First-principles data

At the HSE06 level, orthorhombic N4TaTiZr2 in No. 65 shows a formation energy of -1.57 eV/atom. At the r2SCAN level, orthorhombic C2Fe3Ni3Zn2 in No. 69 shows a formation energy of 0.02 eV/atom. At the r2SCAN+rVV10 level, tetragonal Nb6Se4TaV in No. 107 (remark: doubtful: it includes the strain energy of another functional's geometry) shows a formation energy of -0.60 eV/atom. At the PET-OMat-S+D3(BJ) (machine-learned potential) level, orthorhombic InS3Y in No. 36 shows a formation energy of -1.42 eV/atom. At the SG4 level, orthorhombic AsP2Sc4Te in No. 65 shows a formation energy of -1.40 eV/atom. According to BEEF-vdW, MgHfPtZn in F-43m has a formation energy of -0.61 eV/atom. According to optB86b-vdW, tetragonal FeSn4 in No. 139 (remark: doubtful: it includes the strain energy of another functional's geometry) has a formation energy of 0.02 eV/atom. At the PBEsol level, tetragonal PtSnSr in No. 129 shows a formation energy of -0.74 eV/atom. At the r2SCAN level, trigonal AgLiTe2Zn in No. 156 shows a formation energy of -0.51 eV/atom. According to RPA@r2SCAN, tetragonal AlBr4Cu in No. 82 (remark: doubtful: it includes the strain energy of another functional's geometry) has a formation energy of -1.17 eV/atom. According to LDA, monoclinic Ga2SSe in No. 10 has a formation energy of -0.66 eV/atom. At the LDA level, tetragonal AsGa5P2Sb2 in No. 119 shows a formation energy of -0.22 eV/atom.